Simulation summary

Within PBEsol, Cd2SnGeP2Sb2 in C2 is found to have a calculated energy gap of 0.00 eV. CsCl-type cobalt monosilicide in Pm-3m ((001) biaxial strain, ε = -3%) was studied in r2SCAN+rVV10, where its calculated energy gap equals 0.00 eV. TiCaBr5 in C2/c was studied in N12, where its calculated energy gap equals 0.30 eV. NiPt3MoSi7 in Pmm2 was studied in PBEsol, where its calculated energy gap equals 0.00 eV.